DFT results

cluster of 5 Zn atoms on the clean rutile TiO2(110) surface, lowest-energy non-flat-lying structure / r²SCAN+rVV10 (remark: depends on the slab's thickness) / min. d(Zn–Zn), intracluster: 2.31 angstrom / min. distance to a surface oxygen atom: 1.93 angstrom / Bader net charge on the supported cluster (positive = electron-deficient): 1.55 e / total Hirshfeld spin moment of the cluster: 0.0 μ_B / adhesion energy relative to the free cluster frozen in its supported geometry (positive = bound): 4.19 eV
Zn 6-mer on clean Si(100) reconstructed p(2×2) with buckled dimers, most stable of the structures adsorbed flat / r²SCAN+rVV10 / min. d(Zn–Zn), intracluster: 2.41 angstrom / min. distance to a surface silicon atom: 2.36 angstrom / Bader net charge on the supported cluster (positive = electron-deficient): 0.92 e / total Hirshfeld spin moment of the cluster: 0.0 μ_B / adhesion energy relative to the free cluster frozen in its supported geometry (positive = bound): 9.85 eV
Zn5/Ag(111), most stable of the structures adsorbed flat / r²SCAN+rVV10 / min. d(Zn–Zn), intracluster: 2.59 angstrom / min. distance to a surface silver atom: 2.59 angstrom / Bader net charge on the supported cluster (positive = electron-deficient): 0.57 e / total Hirshfeld spin moment of the cluster: 0.0 μ_B / adhesion energy relative to the free cluster frozen in its supported geometry (positive = bound): 5.82 eV
Zn6 on S-deficient monolayer MoS2 (freestanding, one S vacancy per 16 top S sites), most stable of the structures adsorbed flat / r²SCAN+rVV10 / min. d(Zn–Zn), intracluster: 2.45 angstrom / min. distance to a surface sulfur atom: 2.45 angstrom / Bader net charge on the supported cluster (positive = electron-deficient): 1.46 e / total Hirshfeld spin moment of the cluster: 0.0 μ_B / adhesion energy relative to the free cluster frozen in its supported geometry (positive = bound): 3.30 eV